Crystal & Symmetry & Functional & Remark & Mean electron mass [electron masses] \\
\hline
SrZnO2 & P3121 & HSE & - & 0.37 \\
K2InGaS4 & I-4 & r²SCAN & - & 0.37 \\
Cu2SbAsS8 & C2 & r²SCAN+D3(BJ) & - & 0.87 \\
Cs$_2$SnCl$_2$I$_2$ & #139 & TASK & - & 0.33 \\
Ag3VS3Se & R3m & r²SCAN+SOC & doubtful & 4.00 \\
Ba$_3$BeN$_2$O & #123 & SCAN & - & 0.53 \\
CsAcTe$_2$ & #194 & r²SCAN & - & 0.52 \\
ZrTiSn$_2$S$_2$Se$_6$ & #8 & optB88-vdW & doubtful: the gap is so narrow that the bands may be inverted & 0.60 \\
Ag$_2$HgSiS$_3$Te & #8 & r²SCAN & - & 0.17 \\
BaMg$_2$P$_2$O$_8$ & #148 & r²SCAN & - & 0.44 \\
LiSb$_3$O$_4$F$_2$ & #38 & GGA-PBEsol & doubtful & 0.50 \\
BaCaCdAs2 & Cmc21 & DFT-LDA & - & 0.10 \\